Simulation summary

We ran r²SCAN on a freestanding sheet of TiSTe (isotropic in-plane strain of +2%) and found that its total energy per atom referenced to zero strain is 7.163 meV/atom and its average in-plane stress σ2D (+ tensile, − compressive) is 1.531 N/m.